With DFT-r2SCAN, we obtain for triclinic Sn3Pb5O12 [P1] a mean interatomic distance between tin and its 6 nearest neighbouring atoms of 2.269 Å. Calculations on orthorhombic Sn3PtO8 [Immm] with DFT-r2SCAN yield a mean interatomic distance between tin and its 6 nearest neighbouring atoms of 2.060 Å. With DFT-HSE06, we obtain for orthorhombic Sn5PbS2Se2Te2 [Amm2] a mean interatomic distance between tin and its 6 nearest neighbouring atoms of 3.076 Å. With DFT-r2SCAN, we obtain for monoclinic Zn2Sn3O8 [C2/m] a mean interatomic distance between tin and its 6 nearest neighbouring atoms of 2.076 Å.